Q: What does MACE-MPA-0+D3(BJ) (machine-learned potential) give for La2GaCu3O6 [C2/m, #12] (remark: doubtful: the cell and its end members may not have kept one structure)?
A: The formation energy referenced to the R-3m phases of LaCuO2 and GaCuO2 is 103.4 meV atom⁻¹.